Simulation summary

## Cu2Au5Zn5 (space group C2/m)
r2SCAN results
volume-normalised absorption cross-section of a small spherical particle in water over 400–700 nm: 21 μm²/μm³
volume-normalised absorption cross-section of a small spherical particle in water over 700–1350 nm: 1.7 μm²/μm³

## Ta2RuAu (space group I4/mmm)
r2SCAN results
volume-normalised absorption cross-section of a small spherical particle in water over 400–700 nm: 12 μm²/μm³
volume-normalised absorption cross-section of a small spherical particle in water over 700–1350 nm: 4.6 μm²/μm³

## LaNi4Ir (space group Cmmm)
r2SCAN results
volume-normalised absorption cross-section of a small spherical particle in water over 400–700 nm: 14 μm²/μm³
volume-normalised absorption cross-section of a small spherical particle in water over 700–1350 nm: 3.8 μm²/μm³

## CaZn6Ga6 (space group Immm)
r2SCAN results
volume-normalised absorption cross-section of a small spherical particle in water over 400–700 nm: 6.0 μm²/μm³
volume-normalised absorption cross-section of a small spherical particle in water over 700–1350 nm: 1.6 μm²/μm³

## La2Zn15Ga2 (space group R-3m)
r2SCAN results
volume-normalised absorption cross-section of a small spherical particle in water over 400–700 nm: 8.7 μm²/μm³
volume-normalised absorption cross-section of a small spherical particle in water over 700–1350 nm: 3.2 μm²/μm³

## Al2CrS4 (space group Fd-3m)
r2SCAN results
volume-normalised absorption cross-section of a small spherical particle in water over 400–700 nm: 3.1 μm²/μm³
volume-normalised absorption cross-section of a small spherical particle in water over 700–1350 nm: 9.6 μm²/μm³

## Ca3Au2Al7 (space group R-3m)
r2SCAN results
volume-normalised absorption cross-section of a small spherical particle in water over 400–700 nm: 16 μm²/μm³
volume-normalised absorption cross-section of a small spherical particle in water over 700–1350 nm: 4.9 μm²/μm³

## CaPt3P (space group I4mm)
r2SCAN results
volume-normalised absorption cross-section of a small spherical particle in water over 400–700 nm: 15 μm²/μm³
volume-normalised absorption cross-section of a small spherical particle in water over 700–1350 nm: 5.2 μm²/μm³

## UHfN2 (space group R-3m)
r2SCAN results
volume-normalised absorption cross-section of a small spherical particle in water over 400–700 nm: 24 μm²/μm³
volume-normalised absorption cross-section of a small spherical particle in water over 700–1350 nm: 6.5 μm²/μm³

## MgGaAl14 (space group Amm2)
r2SCAN results
volume-normalised absorption cross-section of a small spherical particle in water over 400–700 nm: 1.7 μm²/μm³
volume-normalised absorption cross-section of a small spherical particle in water over 700–1350 nm: 0.52 μm²/μm³

## NbPd2Zn (space group P4/mmm)
r2SCAN results
volume-normalised absorption cross-section of a small spherical particle in water over 400–700 nm: 16 μm²/μm³
volume-normalised absorption cross-section of a small spherical particle in water over 700–1350 nm: 4.2 μm²/μm³

## Hf5N4 (space group R-3m)
r2SCAN results
volume-normalised absorption cross-section of a small spherical particle in water over 400–700 nm: 29 μm²/μm³
volume-normalised absorption cross-section of a small spherical particle in water over 700–1350 nm: 3.6 μm²/μm³